Simulation summary

formula	system	theory	remark	quadrupole coupling C_Q of ¹⁷O [MHz]
amorphous InGaZnO4 of low density (4.75 g/cm³)	O atom (bonded to 1 In, 1 Ga and 2 Zn; 3.12 Å from the defect) at an O vacancy (charge 0; the missing O was bonded to 3 In and 1 Ga; nearest metals In at 1.6 Å, In at 2.2 Å, In at 2.5 Å, Ga at 2.6 Å and Zn at 3.4 Å)	HSE06 on r²SCAN geometries	such values missed their lab check; a learned potential made the glass; the sign means little, as η is near 1	2.82